DFT (r2SCAN) predicts that YZnAsS in R-3m has a V_zz(Y) of 5.99 ×10²¹ V/m², an Y quadrupolar asymmetry parameter η_Q of 0.00, a V_zz(Zn) of -0.53 ×10²¹ V/m², a Zn quadrupolar asymmetry parameter η_Q of 0.00, an absolute value of the nuclear quadrupole coupling constant of zinc of 1.57 MHz and a max. NQR freq. (Zn) of 0.471 MHz.
r2SCAN+U gives Mn3GeO4 in Pmn21 a maximum sphere-projected spin moment of 3.87 Bohr magnetons and an energy of the lowest competing magnetic order relative to the lowest altermagnetic order of -12 meV per magnetic atom.